crystal & symmetry & system & method & remark & result \\
\hline
TaWTe4 & - & sheet, -1% biaxial strain in its plane & MS2 & - & work function Φ 5.00 eV \\
O$_6$RuSr$_2$Ti & I4/m & - & GGA-PBE & doubtful & DOS at E$_F$ 0.228 states/eV per atom \\